Calculations on P substituting for Se (site 1 of 2) in 3R-MoSe2 (R3m) (under -0.75% of biaxial strain in the (0001) plane, 1 in 24) with PBE+D3(BJ) yield an a-axis length of 3.259 angstrom, a c of 18.70 angstrom, a ⟨d$_{NN}$⟩ (dopant site, 3-fold coordination) of 2.416 angstrom and a relative change in volume per atom of -1.985 %.
Calculations on N substituting for S (next to 4 Y) in KY2CuS4 (Cmcm) (1 in 16) with GGA-PBEsol yield an a-axis length of 3.831 angstrom, a cell parameter along the b axis of 13.24 angstrom, a c of 13.49 angstrom, a ⟨d$_{NN}$⟩ (dopant site, 4-fold coordination) of 2.450 angstrom and a relative change in volume per atom of -2.552 %.